r²SCAN gives Ge7 S2 Se4 Sn1 Te2 in No. 107 (remark: doubtful: it includes the strain energy of another functional's geometry) an energy of mixing from Sn4SSe2Te and Ge4SSe2Te in the P4mm structure of -3.801 meV/atom.